DFT results

cuprite (red copper oxide), Zn$_{\mathrm{Cu}}$-H$_{\mathrm{i}}$ associate, 0 charge state, slightly distorted from Cs to C1 symmetry by HSE06 at r²SCAN's lattice (remark: the structure may be metastable in r2SCAN) -> hydrogen–zinc bond distance in the defect center 1.617 Å